DFT results

PBEsol gives a Cl dopant on a S site (Cl_S) (site 2 of 3) in Ti5S8 in C2/m (1 in 16) an electronic DOS in a window of about ±0.4 eV centered on the Fermi energy of 0.565 states/eV per atom.
PBE predicts that a (010) film of titanium disilicide (TiSi2) (about 10 Å thick, with Ge for the outermost Si) has a nearest-neighbor distance averaged over all atoms of 2.534 Å, a z_max − z_min of the atomic positions of 9.693 Å and a substituent–host NN distance in the slab of 2.571 Å.
LDA gives a (110) film of GaZnNi2 (about 8 Å thick) an electronic DOS in a window of about ±0.2 eV centered on the Fermi energy of 0.505 states/eV per atom.
PET-MAD-S 1.6 (machine-learned potential) gives the (0 0 1) surface of pyrite-type silicon diphosphide (8.5 Å film) a γ_surf of 0.59 J/m2.